DFT results

Calculations on Co5Al in P-62m with DFT-r2SCAN yield a largest local moment of 1.85 μ_B, a saturation magnetic polarisation Js of 1.48 T, a magnitude of the spin polarization at the Fermi level of 47 % and an energy by which FM order is favored over the best competing order of 102 meV per magnetic atom.
As measured, Fe0.7Ni0.3 (alloy) has a saturation moment per atom of 2.272 μB (2 K, mean moment, mainly bcc with minor fcc before annealing). With DFT-r2SCAN, we obtain for Fe7Ni3 in C2/m a largest local moment of 2.99 μ_B, a saturation magnetic polarisation Js of 2.23 T, a magnitude of the spin polarization at the Fermi level of 60 % and an energy by which FM order is favored over the best competing order of 77 meV per magnetic atom.
With DFT-r2SCAN, we obtain for Sr2AlO4 in I4/mmm a largest local moment of 0.23 μ_B, a saturation magnetic polarisation Js of 0.13 T, a magnitude of the spin polarization at the Fermi level of 99 % and an energy by which FM order is favored over the best competing order of 10 meV per magnetic atom.
Calculations on Pb15CrS48 in Cm with r2SCAN+rVV10 (remark: the magnetic order is undecided) yield a largest local moment of 3.24 μ_B, a saturation magnetic polarisation Js of 0.03 T and an energy by which FM order is favored over the best competing order of 0.0 meV per magnetic atom.
Calculations on Ni2MnTe3 in P21/m with r2SCAN+rVV10 (remark: the magnetic order is undecided) yield a largest local moment of 3.80 μ_B, a saturation magnetic polarisation Js of 0.21 T, a magnitude of the spin polarization at the Fermi level of 40 % and an energy by which FM order is favored over the best competing order of -2 meV per magnetic atom.
Calculations on Y7Sc24MoO48 in R-3 with DFT-r2SCAN (remark: the magnetic order is undecided) yield a largest local moment of 1.70 μ_B, a saturation magnetic polarisation Js of 0.03 T and an energy by which FM order is favored over the best competing order of 0.0 meV per magnetic atom.
Calculations on Sc4CoPt3 in Pmmm with DFT-r2SCAN yield a largest local moment of 1.63 μ_B, a saturation magnetic polarisation Js of 0.00 T, a magnitude of the spin polarization at the Fermi level of 0.00 % and an energy by which FM order is favored over the best competing order of -60 meV per magnetic atom.
With DFT-r2SCAN, we obtain for CaV4O9 in P4/n a largest local moment of 0.68 μ_B, a saturation magnetic polarisation Js of 0.00 T and an energy by which FM order is favored over the best competing order of -6 meV per magnetic atom.
Calculations on ZnNiO2 in R-3m with DFT-HSE06 yield a largest local moment of 1.70 μ_B, a saturation magnetic polarisation Js of 0.00 T and an energy by which FM order is favored over the best competing order of -5 meV per magnetic atom.
When Ti2FeRu4RhB2 (P4/mbm) is measured, the saturation moment per atom is 0.06 μB. Calculations on Ti2FeRu4RhB2 in P4/mbm with DFT-r2SCAN yield a largest local moment of 3.10 μ_B, a saturation magnetic polarisation Js of 0.00 T, a magnitude of the spin polarization at the Fermi level of 0.00 % and an energy by which FM order is favored over the best competing order of -46 meV per magnetic atom.
Calculations on Hf2MoIr in Fm-3m with DFT-r2SCAN (remark: the magnetic order is undecided) yield a largest local moment of 0.14 μ_B, a saturation magnetic polarisation Js of 0.03 T, a magnitude of the spin polarization at the Fermi level of 30 % and an energy by which FM order is favored over the best competing order of 2 meV per magnetic atom.
With DFT-r2SCAN, we obtain for Ba2Cu4ThO8 in Cmmm a largest local moment of 0.40 μ_B, a saturation magnetic polarisation Js of 0.00 T, a magnitude of the spin polarization at the Fermi level of 0.00 % and an energy by which FM order is favored over the best competing order of -18 meV per magnetic atom.
In experiments on La2CoO4 (Cmce), the ordered moment is 2.9 μB (for Co). Calculations on low-temperature tetragonal La2CoO4 with DFT-r2SCAN yield a largest local moment of 2.38 μ_B, a saturation magnetic polarisation Js of 0.00 T and an energy by which FM order is favored over the best competing order of -101 meV per magnetic atom.
Calculations on Sc4Co7Ge6 in Im-3m with DFT-r2SCAN yield a largest local moment of 0.88 μ_B, a saturation magnetic polarisation Js of 0.00 T and a magnitude of the spin polarization at the Fermi level of 0.00 %.
With DFT-r2SCAN, we obtain for AuSi29N40 in Pm a largest local moment of 0.69 μ_B and a saturation magnetic polarisation Js of 0.05 T.
With DFT-r2SCAN, we obtain for LiNi4O5 in I4/m a largest local moment of 1.49 μ_B, a saturation magnetic polarisation Js of 0.00 T, a magnitude of the spin polarization at the Fermi level of 0.00 % and an energy by which FM order is favored over the best competing order of -42 meV per magnetic atom.
With r2SCAN+U, we obtain for CrSnAsO6 in P42nm a largest local moment of 2.43 μ_B, a saturation magnetic polarisation Js of 0.00 T and an energy by which FM order is favored over the best competing order of -1 meV per magnetic atom.
Calculations on Lu17Al6OsO36 in P1 with DFT-r2SCAN (remark: the magnetic order is undecided) yield a largest local moment of 0.56 μ_B, a saturation magnetic polarisation Js of 0.02 T and an energy by which FM order is favored over the best competing order of 0.0 meV per magnetic atom.
With DFT-r2SCAN, we obtain for Al2VO5 in C2/c a largest local moment of 0.78 μ_B, a saturation magnetic polarisation Js of 0.00 T and an energy by which FM order is favored over the best competing order of -3 meV per magnetic atom.
With r2SCAN+rVV10, we obtain for V3Se4 in C2/m a largest local moment of 1.97 μ_B, a saturation magnetic polarisation Js of 0.00 T, a magnitude of the spin polarization at the Fermi level of 0.00 % and an energy by which FM order is favored over the best competing order of -60 meV per magnetic atom.
With DFT-r2SCAN, we obtain for PdSc7W12O48 in P1 (remark: the magnetic order is undecided) a largest local moment of 0.60 μ_B, a saturation magnetic polarisation Js of 0.01 T and an energy by which FM order is favored over the best competing order of 0.0 meV per magnetic atom.
Calculations on CuPt7N16 in R-3 with DFT-r2SCAN yield a largest local moment of 0.39 μ_B, a saturation magnetic polarisation Js of 0.05 T, a magnitude of the spin polarization at the Fermi level of 72 % and an energy by which FM order is favored over the best competing order of 7 meV per magnetic atom.
With DFT-r2SCAN, we obtain for Mn2NbS6 in C2/m (remark: the magnetic order is undecided) a largest local moment of 2.69 μ_B, a saturation magnetic polarisation Js of 0.00 T, a magnitude of the spin polarization at the Fermi level of 0.00 % and an energy by which FM order is favored over the best competing order of -1 meV per magnetic atom.
With r2SCAN+U, we obtain for Cu2InO4 in I41/a a largest local moment of 0.63 μ_B and a saturation magnetic polarisation Js of 0.00 T.
With DFT-r2SCAN, we obtain for NiAl15Sn8O32 in P1 (remark: the magnetic order is undecided) a largest local moment of 1.86 μ_B, a saturation magnetic polarisation Js of 0.04 T and an energy by which FM order is favored over the best competing order of 0.0 meV per magnetic atom.
Calculations on Mg2CrN3 in Cmc21 with DFT-r2SCAN (remark: the magnetic order is undecided) yield a largest local moment of 0.90 μ_B, a saturation magnetic polarisation Js of 0.17 T and an energy by which FM order is favored over the best competing order of 4 meV per magnetic atom.
With DFT-r2SCAN, we obtain for Ti2ZnGa in P4/mmm a largest local moment of 0.88 μ_B, a saturation magnetic polarisation Js of 0.00 T, a magnitude of the spin polarization at the Fermi level of 0.00 % and an energy by which FM order is favored over the best competing order of -19 meV per magnetic atom.
With DFT-r2SCAN, we obtain for CaSm2FeS5 in I4/mcm (remark: 4f moments left out; the magnetic order is undecided) a largest local moment of 3.21 μ_B, a saturation magnetic polarisation Js of 0.24 T, a magnitude of the spin polarization at the Fermi level of 100 % and an energy by which FM order is favored over the best competing order of -2 meV per magnetic atom.
Calculations on β-CuB4O7 with r2SCAN+U+rVV10 yield a largest local moment of 0.76 μ_B, a saturation magnetic polarisation Js of 0.00 T and an energy by which FM order is favored over the best competing order of -7 meV per magnetic atom.
With DFT-HSE06, we obtain for cubic BaNbO3 a largest local moment of 0.16 μ_B and a saturation magnetic polarisation Js of 0.06 T.
With DFT-r2SCAN, we obtain for Sr4Sn11MoO16 in P1 a largest local moment of 0.77 μ_B, a saturation magnetic polarisation Js of 0.00 T and an energy by which FM order is favored over the best competing order of -1 meV per magnetic atom.
Calculations on Eu3InO in Pm-3m with DFT-r2SCAN (remark: the magnetic order is undecided) yield a largest local moment of 6.67 μ_B, a saturation magnetic polarisation Js of 0.00 T, a magnitude of the spin polarization at the Fermi level of 0.00 % and an energy by which FM order is favored over the best competing order of -1 meV per magnetic atom.